Compound; Symmetry; Theory; Theoretical maximum power conversion efficiency of a 0.5 μm thick solar cell from direct absorption [%]
Rb₆CrF₁₂; P-1; r2SCAN shifted to the HSE06 gap; 4.4